crystal, system, functional, remark, result
bare α-Al2O3(0001), "ordered monolayer of the phosphonic acid C2H7O3P (R-PO(OH)2 → RPO3H* + H*, R = ethyl, H* on a surface anion), 3.41 molecules per nm², 2 per cell", rev-vdW-DF2, "this kind of calculation missed its lab check; such changes were mostly too negative; protons moved, so the layer isn't quite the equation's product; includes a rearrangement of the surface", "surface-dipole contribution to the work function change on coating (vacuum-level step, no band bending) -0.82 eV"
clean W(110), "ordered monolayer of the carboxylic acid C12H24O2 (R-COOH → RCOO* + ½ H2, R = undecyl), 4.72 molecules per nm², 1 per cell", r²SCAN+rVV10 on rev-vdW-DF2 geometries, this kind of calculation missed its lab check; such changes were mostly too negative, work function shift ΔΦ on coating -2.32 eV
bare Cu(111), "ordered monolayer of the phosphonic acid C10H6F17O3P (R-PO(OH)2 → RPO3* + H2, R = 1H,1H,2H,2H-perfluorodecyl), 2.6 molecules per nm², 1 per cell", optB88-vdW on rev-vdW-DF2 geometries, this kind of calculation missed its lab check; such changes were mostly too negative; noisy by about 0.05 eV, work function shift ΔΦ on coating 0.90 eV
bare Cu2O(111), "ordered monolayer of the carboxylic acid C11H5F17O2 (R-COOH → RCOO* + H*, R = 1H,1H,2H,2H-perfluorodecyl, H* on a surface anion), 1.61 molecules per nm², 1 per cell", rev-vdW-DF2, "this kind of calculation missed its lab check; such changes were mostly too negative; a non-stoichiometric surface may be more stable; protons moved, so the layer isn't quite the equation's product; includes a rearrangement of the surface; the reference surface relaxed to a lower form", "surface-dipole contribution to the work function change on coating (vacuum-level step, no band bending) -0.28 eV"
clean Co(0001), "ordered monolayer of the carboxylic acid C5H10O2 (R-COOH → RCOO* + ½ H2, R = butyl), 3.81 molecules per nm², 1 per cell", r²SCAN+rVV10 on rev-vdW-DF2 geometries, this kind of calculation missed its lab check; such changes were mostly too negative, work function shift ΔΦ on coating -1.48 eV
"β-phase Si3N4(0001) (areal densities: OH 6.0 nm⁻², NH 6.0 nm⁻²)", "ordered monolayer of the silanetriol C12H12O3Si (O-H* + R-Si(OH)3 → O-Si(OH)2R* + H2O, R = biphenyl-4-yl), 2 molecules per nm², 1 per cell", optB88-vdW on rev-vdW-DF2 geometries, this kind of calculation missed its lab check; such changes were mostly too negative; the silanes aren't cross-linked, "surface-dipole contribution to the work function change on coating (vacuum-level step, no band bending) -1.54 eV"
bare Ru(0001), "ordered monolayer of the alkyne C14H26 (R-C≡CH → RCC* + ½ H2, R = dodecyl), 5.29 molecules per nm², 1 per cell", optB88-vdW on rev-vdW-DF2 geometries, this kind of calculation missed its lab check; such changes were mostly too negative; noisy by about 0.05 eV, work function shift ΔΦ on coating -1.48 eV
clean (10-10) facet of AlN, "ordered monolayer of the thiol C12H26S (R-SH → RS* + H*, R = dodecyl, H* on a surface anion), 4.32 molecules per nm², 2 per cell", BEEF-vdW on rev-vdW-DF2 geometries, this kind of calculation missed its lab check; such changes were mostly too negative, "surface-dipole contribution to the work function change on coating (vacuum-level step, no band bending) -0.30 eV"
bare m-ZrO2(-111) surface, "ordered monolayer of the thiol C10H5F17S (R-SH → RS* + H*, R = 1H,1H,2H,2H-perfluorodecyl, H* on a surface anion), 3.38 molecules per nm², 3 per cell", optB88-vdW on rev-vdW-DF2 geometries, "this kind of calculation missed its lab check; such changes were mostly too negative; protons moved, so the layer isn't quite the equation's product", "surface-dipole contribution to the work function change on coating (vacuum-level step, no band bending) 0.42 eV"
clean Mo(110), "ordered monolayer of the carboxylic acid C19H38O2 (R-COOH → RCOO* + ½ H2, R = octadecyl), 3.58 molecules per nm², 1 per cell", BEEF-vdW on rev-vdW-DF2 geometries, "this kind of calculation missed its lab check; such changes were mostly too negative; a carboxylate has bent over, and binds through its carbon too", work function shift ΔΦ on coating -0.71 eV
bare monoclinic WO3(001), "ordered monolayer of the carboxylic acid C13H26O2 (R-COOH → RCOO* + H*, R = dodecyl, H* on a surface anion), 3.69 molecules per nm², 2 per cell", optB88-vdW on rev-vdW-DF2 geometries, "this kind of calculation missed its lab check; such changes were mostly too negative; protons moved, so the layer isn't quite the equation's product", "surface-dipole contribution to the work function change on coating (vacuum-level step, no band bending) -1.92 eV"
bare wurtzite ZnO(10-10), "ordered monolayer of the thiol C12H26S (R-SH → RS* + H*, R = dodecyl, H* on a surface anion), 2.98 molecules per nm², 1 per cell", optB88-vdW on rev-vdW-DF2 geometries, this kind of calculation missed its lab check; such changes were mostly too negative, "surface-dipole contribution to the work function change on coating (vacuum-level step, no band bending) -1.18 eV"
bare (101) surface of anatase TiO2, "ordered monolayer of the phosphonic acid C4H11O3P (R-PO(OH)2 → RPO3H* + H*, R = butyl, H* on a surface anion), 3.45 molecules per nm², 2 per cell", optB88-vdW on rev-vdW-DF2 geometries, this kind of calculation missed its lab check; such changes were mostly too negative, "surface-dipole contribution to the work function change on coating (vacuum-level step, no band bending) -1.42 eV"
clean Au(111), "ordered monolayer of the phosphonic acid C8H19O3P (R-PO(OH)2 → RPO3H* + ½ H2, R = octyl), 3.43 molecules per nm², 1 per cell", BEEF-vdW on rev-vdW-DF2 geometries, this kind of calculation missed its lab check; such changes were mostly too negative; without the herringbone reconstruction, work function shift ΔΦ on coating -0.60 eV
bare m-HfO2(-111) surface, "ordered monolayer of the alcohol C8H18O (R-OH → RO* + H*, R = octyl, H* on a surface anion), 2.29 molecules per nm², 1 per cell", rev-vdW-DF2, this kind of calculation missed its lab check; such changes were mostly too negative, "surface-dipole contribution to the work function change on coating (vacuum-level step, no band bending) -0.82 eV"
"Si(100)-(2×1), with one H on each dimer atom", "ordered monolayer of the alkene C12H7F17 (Si-H* + R-CH=CH2 → Si-CH2CH2R*, R = 1H,1H,2H,2H-perfluorodecyl), 2.26 molecules per nm², 2 per cell", BEEF-vdW on rev-vdW-DF2 geometries, this kind of calculation missed its lab check; such changes were mostly too negative, "surface-dipole contribution to the work function change on coating (vacuum-level step, no band bending) -0.08 eV"
bare Ta(110), "ordered monolayer of the phosphonic acid C12H27O3P (R-PO(OH)2 → RPO3H* + ½ H2, R = dodecyl), 4.35 molecules per nm², 1 per cell", optB88-vdW on rev-vdW-DF2 geometries, this kind of calculation missed its lab check; such changes were mostly too negative; noisy by about 0.05 eV, work function shift ΔΦ on coating -2.43 eV
"4H-SiC(0001), with one OH on each top Si atom", "ordered monolayer of the silanetriol C18H40O3Si (O-H* + R-Si(OH)3 → O-Si(OH)2R* + H2O, R = octadecyl), 3.49 molecules per nm², 2 per cell", optB88-vdW on rev-vdW-DF2 geometries, "this kind of calculation missed its lab check; on the hexagonally stacked one of this polytype's two terraces; such changes were mostly too negative; the silanes aren't cross-linked; a proton has passed between the heads, so the equation gives their average form", "surface-dipole contribution to the work function change on coating (vacuum-level step, no band bending) 0.60 eV"
α-cristobalite SiO2(101) surface with 4.9 single silanol groups per nm², "ordered monolayer of the silanetriol C11H27NO3Si (O-H* + R-Si(OH)3 → O-Si(OH)2R* + H2O, R = 11-aminoundecyl), 4.9 molecules per nm², 2 per cell", rev-vdW-DF2, this kind of calculation missed its lab check; such changes were mostly too negative; the silanes aren't cross-linked, "surface-dipole contribution to the work function change on coating (vacuum-level step, no band bending) -0.54 eV"
clean Pt(111), "ordered monolayer of the thiol C8H18S (R-SH → RS* + ½ H2, R = octyl), 3.75 molecules per nm², 1 per cell", r²SCAN+rVV10 on rev-vdW-DF2 geometries, this kind of calculation missed its lab check; such changes were mostly too negative, work function shift ΔΦ on coating -2.08 eV
clean (100) facet of TiN, "ordered monolayer of the phosphonic acid C12H27O3P (R-PO(OH)2 → RPO3* + H2, R = dodecyl), 4.48 molecules per nm², 2 per cell", BEEF-vdW on rev-vdW-DF2 geometries, this kind of calculation missed its lab check; such changes were mostly too negative, work function shift ΔΦ on coating 1.97 eV